DFT results

[PBEsol] TiB4 in #71: formation energy = -0.27 eV/atom
[r2SCAN] SnScP2 (0001) surface in #166: work function = 4.64 eV
[HSE06] Cd2(CN2)S in P-4m2: calculated least direct gap = 3.18 eV, density = 4.08 g/cm³, energy above competing phases = 104 meV/atom
[r2SCAN+rVV10] NbOCl in R3m: calculated least direct gap = 0.88 eV